DFT results

Q: What does evGW0@r²SCAN give for trigonal RbMgAsBr6 (P312)?
A: The calculated VBM–CBM gap is 5.25 eV.

Task: estimate the QSGW result for LiN3 (R-3m).
Answer: calculated VBM–CBM gap 8.05 eV

Task: estimate the DSH result for orthorhombic copper(I) dicyanamide (Cmcm).
Answer: calculated VBM–CBM gap 5.41 eV

Task: estimate the DFT-r2SCAN result for ceria (CeO2) (Fm-3m).
Answer: calculated VBM–CBM gap 2.20 eV
Experimentally, it has a band gap of 3.2 eV (cubic).

Q: What does HSE12s+SOC give for orthorhombic BaPd2Al (Pmmn)?
A: The calculated VBM–CBM gap is 0.00 eV.

Q: What does TPSSh give for SrHfO3 (R-3) (+1% biaxial strain in the (0001) plane)?
A: The calculated VBM–CBM gap is 5.60 eV.
As measured, unstrained SrHfO3 (cubic perovskite, Pm-3m) has a band gap of 6.1 eV.

Q: What does DFT-HSE06 give for trigonal RbMgSbI6 (P312) (at a pressure of 8 GPa)?
A: The calculated VBM–CBM gap is 2.69 eV.

Q: What does DFT-HSE06 give for monoclinic TaNbVSi6 (P2)?
A: The calculated VBM–CBM gap is 0.00 eV.

Task: estimate the DFT-r2SCAN result for hexagonal zinc oxide (P6_3mc) (ε_biax = -1% in the (11-20) plane).
Answer: calculated VBM–CBM gap 1.14 eV
As measured, unstrained ZnO (adamantine, P63mc) has a band gap of 3.3 eV (300 K).

Task: estimate the DFT-HSE06 result for wurtzite boron phosphide (ε_biax = -3% in the (0001) plane).
Answer: calculated VBM–CBM gap 1.34 eV
Measurements on unstrained BP (zinc blende, F-43m) find a band gap of 2.0 eV.

Task: estimate the DFT-PBEsol result for trigonal SrCa2F6 (P-31m) (ε_biax = -0.8% in the (0001) plane).
Answer: calculated VBM–CBM gap 6.82 eV

Task: estimate the DFT-r2SCAN result for tetragonal ordered Ga0.4Al0.6Bi (I-4m2) (with the lattice vectors of Ga2Al3Sb5) (remark: doubtful: the gap is so narrow that the bands may be crossed or inverted).
Answer: calculated VBM–CBM gap 0.02 eV

Task: estimate the DFT (LDA) result for monoclinic Rh8CoNi (P2/m).
Answer: calculated VBM–CBM gap 0.00 eV

Q: What does vdW-DF2 give for trigonal PbRuTeO6 (P312)?
A: The calculated VBM–CBM gap is 0.00 eV.

Task: estimate the DD-RSH-CAM result for rhombohedral BeZnTe2 (R3m).
Answer: calculated VBM–CBM gap 2.84 eV

Task: estimate the DD-RSH-CAM result for tetragonal NaLi2AuI4 (I-42m) (with the lattice vectors of NaLi2AgI4).
Answer: calculated VBM–CBM gap 4.76 eV